ωB97M-V//r²SCAN+rVV10 run on methylated amorphous SiO2 (a model of SiOCH), with 2.8 Si-CH3 and 1.4 OH per nm², bis(ethylcyclopentadienyl)ruthenium adsorbed on a full inhibitor layer of butyltrihydroxysilane (bound by Si(nBu)(OH)3 → SiC4H11O3* + H*; 2.8 per nm²), 1.45 nm² cell (remark: not checked against measurements; one patch of a glass that a learned potential made; the slab may have a lower form) finished: molecular adsorption energy (negative if bound) = -0.91 eV